compound, space group, system, functional, remark, result
YNi₂Ge₂, "I4/mmm, #139", dilute solid solution of cobalt, DFT-r2SCAN, it replaces Ni; with a chemical potential of -0.61 eV for the replaced atom, E_sol relative to the pure solute element -0.25 eV
CuAlₓB₁₋ₓSe₂ (x = 0.893), "I4̄2d, #122", randomly substituted solid solution, DFT-HSE06, -, calculated E_gap 2.30 eV
(101̄2) YMgCuP₂ surface, "P3m1, #156", "top layer P, then Mg, from the bulk band edges", DFT-HSE06, -, IP 3.97 eV
monoclinic ZrO2, P21/c, Sc on Zr's site next to a vacancy of O, PBE0, at or just beyond a band edge in HSE06, (-/2-) double acceptor level above the valence band 5.61 eV; (-/2-) double acceptor level below the conduction band 0.36 eV
Ac3Si2S8I, C2/c, Si vacancy, r²SCAN+rVV10 with HSE06 band edges, further charges may be stable, (4+/2+) transition level above the valence band 0.05 eV; (4+/2+) transition level below the conduction band 3.96 eV; (2+/0) transition level above the valence band 1.48 eV; (2+/0) transition level below the conduction band 2.52 eV; (0/2-) transition level above the valence band 1.86 eV; (0/2-) transition level below the conduction band 2.15 eV
ferroelectric LiNbO₃, -, Nb-on-Li antisite (Nb_Li), DD-RSH-CAM, -, "spectral width of the emission at T = 300 K (h⁺ capture, initial q = +3) 0.80 eV"
(001) Ba₂Pd(PO₄)₂ surface, "C2/m, #12", "top layer O, then O and Ba", DFT-r2SCAN, -, mean in-plane tensile surface stress 0.9 N/m
In₂Te₃, "I4₁md, #109", "vacant Te site (Va_Te), 8b (0 0.24 0.23), allowed μ_i giving the lowest defect E_form", r²SCAN+rVV10 with HSE06 band edges, -, formation energy with the Fermi level at midgap 1.54 eV